Simulation summary

Within optPBE-vdW, rhombohedral Pb2Zn3STe4 (space group R3m) (on the lattice of Cd2Zn3STe4) is found to have a hole effective mass (harmonic mean over directions) of 0.389 m₀.

monoclinic Cu3ScAl2Se6 (space group C2) was studied in DFT (LDA), where its hole effective mass (harmonic mean over directions) equals 0.552 m₀.

Within DFT (r2SCAN), orthorhombic CaSn2Se3 (space group Immm) is found to have a hole effective mass (harmonic mean over directions) of 0.143 m₀.

Within DFT (LDA), rhombohedral Ca3MgC4N8 (space group R-3m) is found to have a hole effective mass (harmonic mean over directions) of 0.836 m₀.